[HSEsol] Ba3CuIn (space group C2/m), (110) face, 8.4 Å film: E_vac − E_F = 2.11 eV
[r²SCAN] Cr2O3 (space group Immm), (010) face, 7.7 Å film (remark: not the ground state): net magnetic moment μ = 1.20 Bohr magnetons per atom
[r2SCAN+rVV10] NiV2O6 (space group C2/c), (001) face, 10.6 Å film (remark: doubtful: it includes the strain energy of another functional's geometry): specific surface energy = 1.05 J/m^2
[HSE] Li2PtAl (space group F-43m), Li_Pt⁰, 64-atom cell, from the pure elements (remark: doubtful: it includes the strain energy of another functional's geometry): E_form = 2.67 eV
[HSE] WO3 (space group P4/nmm), Hf_W, 1 in 8: calculated width of the largest electronic gap close to E_F = 2.216 eV, calculated energy gap between occupied and unoccupied states = 0.000 eV [measured: undoped WO3 (γ, monoclinic I): band gap 2.6 eV (298 K)]
[r²SCAN] TiNb5C3 (space group R3), V_Nb⁰ (site 3 of 3), 36-atom cell: density of states N(E) averaged over approximately E_F ± 0.4 eV = 0.590 states/eV per atom
[r2SCAN+D3(BJ)] MgZrPdAg (space group F-43m), neutral Ag-on-Zr antisite, 32-atom cell, from the pure elements: E_form = 0.87 eV
[HSE] ThIrAl (space group P31m), Ru_Ir (next to 3 Al and 6 Th), 1 in 9: ΔE_sub = 0.96 eV
[HISS] Y2Fe3Si (space group P63/mmc): calculated E_gap = 0.00 eV
[r²SCAN] Ag2NiGaF8 (space group Cmmm), (010) face, 3.7 Å film (remark: doubtful): spin polarization P close to the Fermi level = 50.83 %
[rVV10] Sr3Au9Ag2 (space group C2/m): density of states N(E) averaged over approximately E_F ± 0.4 eV = 0.292 states/eV per atom
[HSE] Hf6N5 (space group C2/m), V_N⁰ (site 2 of 3), 33-atom cell, N-rich (remark: doubtful: it includes the strain energy of another functional's geometry): E_form = 3.40 eV
[MS1] YPd6Zn5, (010) film, about 12 Å thick ({110} on the underlying tetragonal axes), with Pt for the outermost Pd: density of states N(E) averaged over approximately E_F ± 0.2 eV = 0.394 states/eV per atom
[PET-OMAD-S (machine-learned potential)] Ti5In2Bi (space group I4/mmm), Cd_In, 1 in 8: ΔE_sub = 0.20 eV
[optPBE-vdW] LaAg2Zn (space group R-3m), (11-20) face, 4.6 Å film (remark: doubtful: it includes the strain energy of another functional's geometry): specific surface energy = 0.86 J/m^2
[r2SCAN+D3(BJ)-ATM] YPdAl (space group Pnma), (001) face, 7.7 Å film: E_vac − E_F = 3.22 eV